DFT results

We ran r²SCAN+rVV10 on GdMgNi₃B in P6/mmm and found that its density is 7.51 g/cm³, its energy above competing phases is 13 meV/atom, its cohesive energy is 4.90 eV/atom and its states at Fermi level is 0.41 per eV per atom.

We ran DFT-r2SCAN on TaW₃ in Immm and found that its density is 18.62 g/cm³, its energy above competing phases is 5 meV/atom, its cohesive energy is 8.06 eV/atom and its states at Fermi level is 0.34 per eV per atom.

We ran PBE0 on Sr24Ca7HgO32 in R3m (no spin) and found that its density is 4.91 g/cm³.

When Tl₂MnCl₄ in P2₁/m is calculated with r²SCAN+rVV10, the density is 5.04 g/cm³, the energy above competing phases is 47 meV/atom and the cohesive energy is 3.30 eV/atom.

When HfZr₄N₅ in I4/m is calculated with DFT-r2SCAN, the density is 8.51 g/cm³, the energy above competing phases is 30 meV/atom, the cohesive energy is 7.24 eV/atom and the states at Fermi level is 0.32 per eV per atom.

We ran DFT-r2SCAN on L12 ScGa₃ in Pm3̄m and found that its density is 6.25 g/cm³, its energy above competing phases is -45 meV/atom, its cohesive energy is 3.65 eV/atom and its states at Fermi level is 0.43 per eV per atom.

When Nb₃WMo in I4mm is calculated with r²SCAN+rVV10, the density is 11.00 g/cm³, the energy above competing phases is 10 meV/atom, the cohesive energy is 6.98 eV/atom and the states at Fermi level is 0.68 per eV per atom.

We ran DFT-r2SCAN on Sr₄GeN₄ in C2/c and found that its density is 4.87 g/cm³, its energy above competing phases is 24 meV/atom and its cohesive energy is 4.12 eV/atom.

When Mg₅SeS₄ in I4/mmm is calculated with r²SCAN+rVV10, the density is 3.02 g/cm³, the energy above competing phases is 11 meV/atom and the cohesive energy is 4.05 eV/atom.

When Cu₈Cd₄Sn₃RuTe₈Se₈ in Imm2 is calculated with r²SCAN+rVV10, the density is 6.07 g/cm³, the energy above competing phases is 93 meV/atom and the cohesive energy is 3.31 eV/atom.

When Sr₂Pd₆Sn in C2/m is calculated with r²SCAN+rVV10, the density is 8.68 g/cm³, the energy above competing phases is 46 meV/atom, the cohesive energy is 4.37 eV/atom and the states at Fermi level is 0.26 per eV per atom.

When RbBiCdTe3 in Cmcm is calculated with r²SCAN+rVV10, the density is 6.13 g/cm³, the energy above competing phases is -3 meV/atom and the cohesive energy is 2.70 eV/atom.

When FeGa₂Se₄ in P4̄2m is calculated with DFT-r2SCAN, the density is 5.00 g/cm³, the energy above competing phases is 3 meV/atom and the cohesive energy is 3.54 eV/atom.

When Bi₂₃TcTe₂₄Se₂₄ in Cm is calculated with r²SCAN+rVV10, the density is 7.26 g/cm³, the energy above competing phases is 72 meV/atom, the cohesive energy is 2.90 eV/atom and the states at Fermi level is 0.09 per eV per atom.

We ran DFT-r2SCAN on Na₂LiRhH₄ in I4/mmm and found that its density is 3.08 g/cm³, its energy above competing phases is 39 meV/atom and its cohesive energy is 2.67 eV/atom.

When BaAs₂O₆ in C2/c is calculated with DFT-r2SCAN, the density is 4.96 g/cm³, the energy above competing phases is 10 meV/atom and the cohesive energy is 4.66 eV/atom.